DFT results

InTlMgCl4 in Cm | DFT (LDA) (remark: doubtful: it includes the strain energy of another functional's geometry) | excess enthalpy over a mechanical mixture of C2/m MgTl2Cl4 and C2/m MgIn2Cl4 1.184 meV/atom